DFT results

V$_{3}$MnO (vanadium manganese oxide) in P4/mmm; DFT-r2SCAN; compression modulus 121 GPa
CeScCdH7 in P1; r2SCAN+rVV10; ρ$_{calc}$ 5.10 g/cc; energy relative to competing phases 112 meV atom⁻¹; cohesive energy 3.02 eV/atom; density of states at the Fermi energy 0.18 per eV per atom
LuZrCo2 in Fm-3m; DFT-r2SCAN; computed band gap 0.00 eV
AlCO$_{2}$N in C2/c; DFT-HSE06; computed band gap 3.16 eV
HfMo$_{4}$C$_{5}$ (hafnium molybdenum carbide) in I4/m; DFT-r2SCAN; ρ$_{calc}$ 9.54 g/cc; energy relative to competing phases 228 meV atom⁻¹; cohesive energy 6.82 eV/atom; density of states at the Fermi energy 0.39 per eV per atom
Fe11Ti4O20 in C2/c; r2SCAN+U; ρ$_{calc}$ 4.81 g/cc; energy relative to competing phases 10 meV atom⁻¹
TiTaO$_{3}$ (titanium tantalum oxide) in P1; r2SCAN+U; E$_{f}$ -2.90 eV/atom
NbVMnH in C2/m; DFT-PBEsol; shear modulus 66 GPa; Young's modulus of elasticity 179 GPa
germanium(IV) nitride (Ge$_{3}$N$_{4}$) in Fddd, (100)-oriented surface; DFT-r2SCAN; surface formation energy 1.24 J m⁻²
Mn$_{2}$W$_{2}$O$_{9}$ (manganese tungsten oxide) in C2/c; DFT-r2SCAN; shear modulus 97 GPa; Young's modulus of elasticity 242 GPa
intermetallic Mn$_{2}$Ni$_{3}$Ga in Cmmm, double counting: fixed, bands: r2scan, kelvin: 600; r2SCAN+DMFT at 600 K with a fixed double counting, paramagnetic; paramagnetic DMFT band gap 0.0 eV; maximum persistent local magnetic moment along one axis in the paramagnetic state (DMFT) 3.50 μB; largest single-axis instantaneous local moment from dynamical mean-field theory 3.67 μB
WZn$_{3}$As$_{4}$ (tungsten zinc arsenide) in P3m1; r2SCAN+rVV10; net spin moment 0.00 μ_B/atom
MgCrAs (magnesium chromium arsenide) in P4/nmm; r2SCAN+rVV10; highest magnetic moment on any atom 3.36 μB; saturation magnetisation μ_0M_s 0.00 T; absolute spin polarisation at the Fermi level 0.00 %; lowest energy among non-FM spin configurations, referenced to FM -429 meV per magnetic atom
Cs$_{2}$RuH$_{8}$ (cesium ruthenium hydride) in C2/c, reaction: emptying_H2; the RPA on a reaction (on r2SCAN's orbitals); average energy to remove all H$_{2}$ in the random phase approximation 0.48 eV per molecule
Pd$_{2}$InSi (palladium indium silicide) in P2$_{1}$/m; DFT-r2SCAN; E$_{f}$ -0.53 eV/atom
AgBi2SbO6 in P21/c; r2SCAN+rVV10; average volume per atom 14.4 Å³/atom